K3CaHP2O8 [C2/m, #12], electrons as charge carriers | HSE06+SOC | Seebeck coefficient at 600 K and a carrier concentration of 1e+18 cm⁻³ -497 μV K⁻¹ | Seebeck coefficient at 600 K and a carrier concentration of 1e+19 cm⁻³ -301 μV K⁻¹ | Seebeck coefficient at 600 K and a carrier concentration of 1e+20 cm⁻³ -126 μV K⁻¹
TmSb [Fm-3m], electrons | r2SCAN+SOC (remark: The undoped crystal's own electrons and holes change the coefficient by 10 μV/K or more up to 10²⁰ per cm³ at 300 K, up to 10²¹ at 600 K and up to 10²¹ at 900 K, and the second set's often at heavier doping and lower temperature too. Those values hang on the overlap, and on giving electrons and holes the same relaxation time. r2SCAN can close a real gap. In the DFT code and without spin-orbit coupling, HSE06 gives these bands no gap) | Seebeck coefficient at 600 K and a carrier concentration of 1e+18 cm⁻³ -13 μV K⁻¹ | Seebeck coefficient at 600 K and a carrier concentration of 1e+19 cm⁻³ -13 μV K⁻¹ | Seebeck coefficient at 600 K and a carrier concentration of 1e+20 cm⁻³ -14 μV K⁻¹ | Seebeck coefficient at 600 K and a carrier concentration of 1e+21 cm⁻³ -19 μV K⁻¹
α-SnO, electrons as charge carriers | r2SCAN+SOC (remark: The undoped crystal's own electrons and holes change the coefficient by 10 μV/K or more up to 10¹⁹ per cm³ at 300 K, up to 10¹⁹ at 600 K and up to 10²⁰ at 900 K, and the second set's often at heavier doping and lower temperature too. Those values hang on the gap, and on giving electrons and holes the same relaxation time. r2SCAN usually makes a gap too narrow. HSE06 gives these bands a gap of 0.27 eV) | Seebeck coefficient at 600 K and a carrier concentration of 1e+18 cm⁻³ -91 μV K⁻¹ | Seebeck coefficient at 600 K and a carrier concentration of 1e+19 cm⁻³ -103 μV K⁻¹ | Seebeck coefficient at 600 K and a carrier concentration of 1e+20 cm⁻³ -110 μV K⁻¹
GaAl3As4 [P-43m, #215], electrons as charge carriers | r2SCAN+SOC | Seebeck coefficient at 600 K and a carrier concentration of 1e+18 cm⁻³ -386 μV K⁻¹ | Seebeck coefficient at 600 K and a carrier concentration of 1e+19 cm⁻³ -213 μV K⁻¹ | Seebeck coefficient at 600 K and a carrier concentration of 1e+20 cm⁻³ -132 μV K⁻¹
Lu3BiO3 [C2/m, #12], electrons as charge carriers | r2SCAN+SOC (remark: The undoped crystal's own electrons and holes change the coefficient by 10 μV/K or more up to 10¹⁹ per cm³ at 300 K, up to 10²⁰ at 600 K and up to 10²¹ at 900 K, and the second set's often at heavier doping and lower temperature too. Those values, of which some even have their sign reversed, hang on the gap, and on giving electrons and holes the same relaxation time. r2SCAN usually makes a gap too narrow. HSE06 gives these bands a gap of 0.48 eV) | Seebeck coefficient at 600 K and a carrier concentration of 1e+18 cm⁻³ 270 μV K⁻¹ | Seebeck coefficient at 600 K and a carrier concentration of 1e+19 cm⁻³ 257 μV K⁻¹ | Seebeck coefficient at 600 K and a carrier concentration of 1e+20 cm⁻³ -74 μV K⁻¹ | Seebeck coefficient at 600 K and a carrier concentration of 1e+21 cm⁻³ -143 μV K⁻¹
η-Nb3Cr3C, electrons as charge carriers | r2SCAN+SOC (remark: The undoped crystal's own electrons and holes change the coefficient by 10 μV/K or more up to 10²¹ per cm³ at 300 K, up to 10²¹ at 600 K and up to 10²¹ at 900 K, and the second set's often at heavier doping and lower temperature too. Those values hang on the overlap, and on giving electrons and holes the same relaxation time. r2SCAN can close a real gap. HSE06 gives these bands no gap) | Seebeck coefficient at 600 K and a carrier concentration of 1e+18 cm⁻³ -17 μV K⁻¹ | Seebeck coefficient at 600 K and a carrier concentration of 1e+19 cm⁻³ -17 μV K⁻¹ | Seebeck coefficient at 600 K and a carrier concentration of 1e+20 cm⁻³ -19 μV K⁻¹ | Seebeck coefficient at 600 K and a carrier concentration of 1e+21 cm⁻³ -37 μV K⁻¹
ZnWN2 [P63mc], electrons | HSE06+SOC | Seebeck coefficient at 600 K and a carrier concentration of 1e+18 cm⁻³ -235 μV K⁻¹ | Seebeck coefficient at 600 K and a carrier concentration of 1e+19 cm⁻³ -398 μV K⁻¹ | Seebeck coefficient at 600 K and a carrier concentration of 1e+20 cm⁻³ -231 μV K⁻¹ | Seebeck coefficient at 600 K and a carrier concentration of 1e+21 cm⁻³ -88 μV K⁻¹
scheelite-type CaZnF4, electrons as charge carriers | r2SCAN+SOC | Seebeck coefficient at 600 K and a carrier concentration of 1e+18 cm⁻³ -512 μV K⁻¹ | Seebeck coefficient at 600 K and a carrier concentration of 1e+19 cm⁻³ -316 μV K⁻¹ | Seebeck coefficient at 600 K and a carrier concentration of 1e+20 cm⁻³ -138 μV K⁻¹
Zr2TlC [P63/mmc, #194], p-type transport | r2SCAN+SOC (remark: The undoped crystal's own electrons and holes change the coefficient by 10 μV/K or more up to 10²¹ per cm³ at 300 K, up to 10²¹ at 600 K and up to 10²¹ at 900 K, and the second set's often at heavier doping and lower temperature too. Those values hang on the overlap, and on giving electrons and holes the same relaxation time. r2SCAN can close a real gap. HSE06 gives these bands no gap) | Seebeck coefficient at 600 K and a carrier concentration of 1e+18 cm⁻³ 16 μV K⁻¹ | Seebeck coefficient at 600 K and a carrier concentration of 1e+19 cm⁻³ 16 μV K⁻¹ | Seebeck coefficient at 600 K and a carrier concentration of 1e+20 cm⁻³ 16 μV K⁻¹ | Seebeck coefficient at 600 K and a carrier concentration of 1e+21 cm⁻³ 16 μV K⁻¹
Ca2Ti2SnO8 [C2/m, #12], electrons as charge carriers | HSE06+SOC | Seebeck coefficient at 600 K and a carrier concentration of 1e+18 cm⁻³ -754 μV K⁻¹ | Seebeck coefficient at 600 K and a carrier concentration of 1e+19 cm⁻³ -556 μV K⁻¹ | Seebeck coefficient at 600 K and a carrier concentration of 1e+20 cm⁻³ -358 μV K⁻¹ | Seebeck coefficient at 600 K and a carrier concentration of 1e+21 cm⁻³ -162 μV K⁻¹
Sr2MgBi2 [Cmc21, #36], p-type transport | HSE06+SOC | Seebeck coefficient at 600 K and a carrier concentration of 1e+18 cm⁻³ 464 μV K⁻¹ | Seebeck coefficient at 600 K and a carrier concentration of 1e+19 cm⁻³ 301 μV K⁻¹ | Seebeck coefficient at 600 K and a carrier concentration of 1e+20 cm⁻³ 137 μV K⁻¹ | Seebeck coefficient at 600 K and a carrier concentration of 1e+21 cm⁻³ 35 μV K⁻¹
LiMg2RuH7 [P63/mmc, #194], p-type transport | r2SCAN+SOC (remark: The holes are so heavy that they may hop rather than move in bands, which the calculation assumes) | Seebeck coefficient at 600 K and a carrier concentration of 1e+18 cm⁻³ 843 μV K⁻¹ | Seebeck coefficient at 600 K and a carrier concentration of 1e+19 cm⁻³ 644 μV K⁻¹ | Seebeck coefficient at 600 K and a carrier concentration of 1e+20 cm⁻³ 446 μV K⁻¹ | Seebeck coefficient at 600 K and a carrier concentration of 1e+21 cm⁻³ 250 μV K⁻¹
Mo3Al8 [C2/m, #12], electrons as charge carriers | r2SCAN+SOC (remark: The undoped crystal's own electrons and holes change the coefficient by 10 μV/K or more up to 10²⁰ per cm³ at 300 K, up to 10²⁰ at 600 K and up to 10²⁰ at 900 K, and the second set's often at heavier doping and lower temperature too. Those values hang on the overlap, and on giving electrons and holes the same relaxation time. HSE06 gives these bands a gap of 0.18 eV) | Seebeck coefficient at 600 K and a carrier concentration of 1e+18 cm⁻³ -45 μV K⁻¹ | Seebeck coefficient at 600 K and a carrier concentration of 1e+19 cm⁻³ -48 μV K⁻¹ | Seebeck coefficient at 600 K and a carrier concentration of 1e+20 cm⁻³ -71 μV K⁻¹ | Seebeck coefficient at 600 K and a carrier concentration of 1e+21 cm⁻³ -43 μV K⁻¹
Cd4BeS5 [I-4, #82], p-type transport | HSE06+SOC | Seebeck coefficient at 600 K and a carrier concentration of 1e+18 cm⁻³ 696 μV K⁻¹ | Seebeck coefficient at 600 K and a carrier concentration of 1e+19 cm⁻³ 498 μV K⁻¹ | Seebeck coefficient at 600 K and a carrier concentration of 1e+20 cm⁻³ 304 μV K⁻¹ | Seebeck coefficient at 600 K and a carrier concentration of 1e+21 cm⁻³ 129 μV K⁻¹
PbIF [P4/nmm, #129], electrons as charge carriers | r2SCAN+SOC | Seebeck coefficient at 600 K and a carrier concentration of 1e+18 cm⁻³ -482 μV K⁻¹ | Seebeck coefficient at 600 K and a carrier concentration of 1e+19 cm⁻³ -287 μV K⁻¹ | Seebeck coefficient at 600 K and a carrier concentration of 1e+20 cm⁻³ -121 μV K⁻¹ | Seebeck coefficient at 600 K and a carrier concentration of 1e+21 cm⁻³ -76 μV K⁻¹
B2CS [I-42d, #122], p-type transport | HSE06+SOC | Seebeck coefficient at 600 K and a carrier concentration of 1e+18 cm⁻³ 567 μV K⁻¹ | Seebeck coefficient at 600 K and a carrier concentration of 1e+19 cm⁻³ 370 μV K⁻¹ | Seebeck coefficient at 600 K and a carrier concentration of 1e+20 cm⁻³ 186 μV K⁻¹ | Seebeck coefficient at 600 K and a carrier concentration of 1e+21 cm⁻³ 70 μV K⁻¹